Simulation summary

PbCaCd2O4 [P4/mmm] by SevenNet-0 (machine-learned potential) → V/N 15.7 Å^3/atom
NbPt2SeTe5 [P3m1] by PBE+D3(BJ) → V/N 24.3 Å^3/atom